{"formula": "In2AlAsSb2", "sg": "I-4m2", "xc": "WC", "calculated E_gap [eV]": 0.00}
{"formula": "SnSiO4", "sg": "I4_1/a", "xc": "r2SCAN", "remark": "without LO-TO splitting", "top zone-centre optical mode [cm⁻¹]": 910}
{"formula": "Sn5Ge2Pb3", "sg": "Imm2", "xc": "MACE-MPA-0 (machine-learned potential)", "lowest zone-centre optic mode frequency (negative when imaginary) [cm⁻¹]": 12.94}
{"formula": "cesium rubidium magnesium hydride Cs2RbMg3H9", "sg": "R-3m", "case": "uniaxial strain ∥ [11-20]: -3%", "xc": "r2SCAN", "remark": "without LO-TO splitting", "top zone-centre optical mode [cm⁻¹]": 1291}
{"formula": "tantalum niobium nitride Ta2NbN3", "sg": "Amm2", "xc": "optB86b-vdW", "D(E) averaged from about 0.2 eV below to about 0.2 eV above E_F [states/eV per atom]": 0.049}
{"formula": "strontium iron fluoride SrFe2F6", "sg": "P-31m", "xc": "r2SCAN", "calculated density [g/cm3]": 3.973, "average distance from each atom to its closest neighbor [Å]": 2.108, "length of lattice vector a [Å]": 5.283, "unit-cell edge length c [Å]": 5.418, "average of the 6 shortest interatomic distances from the Fe site [Å]": 2.069}
{"formula": "HfSi2GeO8", "sg": "Cmm2", "case": "at 1.5 GPa", "xc": "r2SCAN", "static dielectric constant": 26.7}
{"formula": "HfW3C2As2", "sg": "P3m1", "xc": "PBEsol", "elastic stiffness coefficient c33 [GPa]": 334.5, "elastic stiffness coefficient c44 [GPa]": 116.6, "polycrystalline Poisson's ratio ν (Hill average)": 0.358, "polycrystalline longitudinal sound velocity [km s⁻¹]": 4.884, "v_t (polycrystal) [km s⁻¹]": 2.296, "elastic-constant Debye temperature T_D [K]": 321.3}
{"formula": "Cr2MoFe", "sg": "Fm-3m", "xc": "PBEsol+DMFT", "remark": "not the ground state", "maximum long-time d-shell magnetic moment in the paramagnetic phase [μ_B]": 1.575, "largest instantaneous d-shell magnetic moment [μ_B]": 2.267}
{"formula": "Ba2Ag3In intermetallic", "sg": "Cm", "xc": "BLYP", "D(E) averaged from about 0.2 eV below to about 0.2 eV above E_F [states/eV per atom]": 0.632}
{"formula": "strontium calcium arsenide SrCa2As2", "sg": "P-3m1", "case": "+1.2% (0001) biaxial strain", "xc": "optB88-vdW", "strain energy E_s [meV/atom]": 1.903, "average in-plane normal stress (+ tensile, − compressive) [GPa]": 0.820}
{"formula": "ZrPtSe3Te", "sg": "P3m1", "xc": "OFR2", "D(E) averaged from about 0.2 eV below to about 0.2 eV above E_F [states/eV per atom]": 0.165}
{"formula": "cubic zirconium trialuminide", "case": "at 3 GPa", "xc": "HSE06", "D(E) averaged from about 0.2 eV below to about 0.2 eV above E_F [states/eV per atom]": 0.450, "mean carrier speed at the Fermi energy [10⁵ m/s]": 7.324}
{"formula": "Sc2SiGeO7", "sg": "Cm", "case": "(001)-plane biaxial strain: -2.25%, cell clamped out of plane", "xc": "HSE06", "calculated direct gap E_g,dir [eV]": 6.937}
{"formula": "YScCu2O2Te2", "sg": "P4mm", "case": "constrained to the YScCu2O2Se2 lattice", "xc": "r2SCAN", "average distance from each atom to its closest neighbor [Å]": 2.337, "average of the 4 shortest interatomic distances from the Te site [Å]": 2.555}
{"formula": "yttrium silver germanide Y2AgGe", "sg": "Amm2", "xc": "PET-OMAD-S (machine-learned potential)", "Voigt–Reuss–Hill shear modulus [GPa]": 39.07, "VRH Young's modulus [GPa]": 99.79, "polycrystalline Poisson's ratio ν (Hill average)": 0.277, "polycrystalline longitudinal sound velocity [km s⁻¹]": 4.450, "v_t (polycrystal) [km s⁻¹]": 2.471, "elastic-constant Debye temperature T_D [K]": 287.1}